According to r²SCAN + Boltzmann transport with a constant relaxation time, rhombohedral Sr₅Al₉ (R3̄m) (r2SCAN-optimized geometry) (remark: this method missed its lab check on Hall coefficients for a constant mean free path; so anisotropic that a polycrystal's value can lie far from the mean) has an initial slope dρ_H/dB of the ordinary Hall resistivity for B ∥ a at 295 K (negative if electron-like) of 5.50 ×10⁻¹⁰ m³/C, a R_H (ordinary, B → 0, B ∥ c, T = 295 K, negative if electron-like) of 5.18 ×10⁻¹⁰ m³/C and a 295 K ordinary Hall coeff. (low field, avg. over directions, − for electrons, + for holes) of 5.40 ×10⁻¹⁰ m³/C.
According to B2GP-PLYP-D3(BJ)//ωB97X-D3(BJ), the gas-phase dissociative electron attachment e⁻ + SiMe2I → SiMe2⁻ + I (remark: not checked against measurements) has a minimum energy thermochemically required for the reaction at 0 K of 2.01 eV.
According to hybrid DFT (HSE06), the B_Si–Feᵢ pair in c-Si (charge 0, spin 3/2, about C3v symmetry, nucleus: Si with 4 Si at 2.36 to 2.47 Å and 1 Fe at 2.41 Å, 2.41 Å from the atom with the most spin, mean of 3 alike) (remark: the isotropic part lacks core polarization) has an isotropic part of the ²⁹Si hyperfine tensor of -3.96 MHz and an axial spin-dipolar term b of the ²⁹Si A-tensor (A∥ = a_iso + 2b) of -1.48 MHz.
At the HSE06 on r²SCAN geometries level, a Ga atom (bonded to 4 O; 2.70 Å from the defect) at an O vacancy holding one H (charge -1; as H on metal; the missing O was bonded to 2 In and 1 Ga; nearest metals In at 1.6 Å, In at 2.0 Å, In at 2.9 Å, In at 3.5 Å and Ga at 3.5 Å) in low-density amorphous InGaZnO₄ (5.24 g/cm³) (remark: such values missed their lab check; a learned potential made the glass; metals trap two of the electrons, and in HSE06 such forms are almost never as stable as charge +1) shows a ⁷¹Ga C_Q of 9.3 MHz.
According to transition-state theory on r²SCAN+rVV10, the reaction HfCp(NMe2)3 → C11H22HfN3* + H* (by C-H scission; HfCp(NMe2)3 = (cyclopentadienyl)tris(dimethylamido)hafnium) at a full inhibitor layer of acetic acid (bound by AcOH → C2H3O2* + ½ H2; 7.6 per nm²), less one molecule per cell, on bare ruthenium(0001) (1.57 nm² supercell, gas pressure 10 Pa) (remark: not checked against measurements; a product has no bond to the surface, and might desorb; assumes that the H is carried off; with estimated vibrations) has a log10 of the site-normalized net reaction rate in s⁻¹ at 150 °C, with competing channels neglected of -14.0, a log10 of the site-normalized net reaction rate in s⁻¹ at 250 °C, with competing channels neglected of -12.7 and a log10 of the site-normalized net reaction rate in s⁻¹ at 350 °C, with competing channels neglected of -11.7.
At the DD-r²SCAN level, C on N's site in wurtzite AlN (P63mc) (net spin 1 μB at charge 0 and 0 μB at charge -1) (remark: this level is far from its measurements) shows a charge-state transition level (0/-1) referenced to the VBM of 2.23 eV and a charge-state transition level (0/-1) under the CBM of 4.42 eV.
According to ωB97M-V//r²SCAN+rVV10, the reaction Al* + 3 F* + 3 CH4(g) → Al vacancy + Al(CH3)3(g) + 3 HF(g) at a top Al atom (originally bonded to 3 F and 3 O) on F-terminated α-Al₂O₃(0001) (10.2 F/nm²) (restructured surface, 1.37 nm² supercell) (remark: r2SCAN+rVV10 missed its lab check on which materials etch; the starting site has a lower form; the surface has many rebuilt forms, and lower ones may exist) has a ΔE_rxn per atom removed (overall reaction) of 10.36 eV.
At the CCSD(T)//PBE0-D3(BJ) level, the gas-phase reaction SnCl2(C2H4) → SnCl2 + C2H4 (remark: not checked against measurements; a ligand is only loosely held) shows a BDE at 298 K of 28.5 kJ mol⁻¹.
According to PBEsol (partly with r²SCAN force constants) + T-matrix and Boltzmann transport, C_Ga in zinc-blende GaAs (defect charge -1, concentration 1e20 cm⁻³, carrier-phonon scattering not included) (remark: the same calculation in r2SCAN missed its lab check on dopants that give free carriers; the defect's scattering is probably a little low; from a small supercell, whose images affect the defect strongly; the force constants are rough) has a lattice contribution to the thermal conductivity at 200 K of 32.2 W m⁻¹ K⁻¹, a lattice contribution to the thermal conductivity at 400 K of 18.0 W m⁻¹ K⁻¹ and a lattice contribution to the thermal conductivity at 600 K of 12.4 W m⁻¹ K⁻¹.
At the ωB97M-V//ωB97X-D3(BJ) level, the gas-phase dissociation Mg(tBu)Cl⁺ → Mg(tBu)⁺ + Cl (remark: not checked against measurements) shows a dissociation energy (T = 0 K) of 3.35 eV.
According to optB86b-vdW on r²SCAN geometries, Zn migration by the vacancy mechanism in TiAl3 (I4/mmm) (on Al's site, paired with a vacancy of Al) (remark: the same calculation in r2SCAN missed its lab check; an upper bound) has a diffusion activation energy at constant vacancy concentration of 0.75 eV.
At the r²SCAN+rVV10 level, a gain peak (mostly the bend of OH bonded to Si) in the infrared difference spectrum (after less before, reacting groups only, field normal to the surface, 20 cm-1 line width) of the step O-H* + SiMe2(NMe2)2 → O-SiMe2(NMe2)* + HNMe2 on α-cristobalite SiO₂(101) slab bearing 4.9 single silanols (≡Si-OH) per square nanometer of surface (A_cell = 1.6 nm²) (remark: not checked against measurements; the product may have lower forms) shows a height-matched single-line IR intensity gained per simulation cell of 69 km/mol.